Calculated properties

compound  symmetry  case  method  remark  result  lab value
monoclinic TiCr2NbP4  Pm  at 6 gigapascals  DFT (PBE)  -  average DOS within approximately ±0.2 eV of the Fermi level 0.519 states/eV per atom; spin polarization P close to the Fermi level 8.96 %; largest local magnetic moment (spin contribution) 2.462 μ_B  -
tetragonal IrRu  P4/mmm  (001) plane strained biaxially by +2.25%  PW91  -  cell volume per atom 14.5 Å³/atom  -
monoclinic GeSiN2O  Cc  -  rev-vdW-DF2  doubtful  direction-averaged hole mass m_h (harmonic mean) 2.342 m_e  -
TiPtNi2Si8  Cmmm  -  PET-OMat-S (machine-learned potential)  -  formation energy -0.28 eV/atom  -
monoclinic BaSb2  P21/m  -1.5% strain applied along the [010] axis  DFT (PBE)  -  largest Ba–ligand distance in the first coordination shell 4.583 angstrom; mean transverse normal strain 0.507 %  -
rock-salt magnesium selenide  -  -0.75% strain applied along the [110] axis  DFT (PBE)  -  crystallographic density D_x 4.122 g/cm3; average nearest-neighbour interatomic distance 2.746 angstrom; minimum first-shell coordination distance d_min of Se 2.746 angstrom; largest Se–ligand distance in the first coordination shell 2.759 angstrom; mean transverse normal strain 0.166 %  unstrained MgSe (rock salt, Fm-3m): density = 4.21 g/cm³
CsCl-type MgLi  -  -  r2SCAN meta-GGA  -  average DOS within approximately ±0.2 eV of the Fermi level 0.391 states/eV per atom; average v_F 9.910 10⁵ m/s  -
YBiIn2O6  P-3m1  -  DFT (PBEsol)  -  formation energy -2.04 eV/atom  -
trigonal AlInSb2  P3m1  (0001) plane strained biaxially by +2.4%  DFT (PBEsol)  -  calculated E_g 0.00 eV  -
B4 magnesium oxide  -  lattice parameters set to ZnO values  DFT (PBEsol)  -  average electron effective mass 0.34 m_e  -
orthorhombic Ag3LiO2  Ibam  -  DFT (PBE)  -  average electron effective mass 1.23 m_e  -
rhombohedral PbSiSb2  R3m  -  MACE-MPA-0 (machine-learned potential)  doubtful: it includes the strain energy of another functional's geometry  formation energy 0.23 eV/atom  -
monoclinic NbTaO5  Pm  (010) plane strained biaxially by -1%  HSE06@PBE  -  calculated E_g 3.56 eV  -
orthorhombic MgAgHBr2  Pmmm  -  DFT (PBEsol)  -  formation energy -0.57 eV/atom  -
rhombohedral TiZn2GeO6  R3  -  MACE-MPA-0 (machine-learned potential)  -  modulus of rigidity (Hill average) 42.83 GPa; polycrystalline Young's modulus (Hill) 118.0 GPa; elastic modulus C11 296.0 GPa; elastic modulus C12 146.0 GPa; elastic modulus C13 88.43 GPa; elastic modulus C33 233.6 GPa  -
monoclinic silicon (Si)  C2/m  +2.4% strain applied along the [100] axis  DFT (PBEsol)  doubtful: the gap is so narrow that the bands may be inverted  direction-averaged hole mass m_h (harmonic mean) 0.238 m_e  unstrained Si (phase not stated): hole mass = 0.16 m_e (smallest effective mass)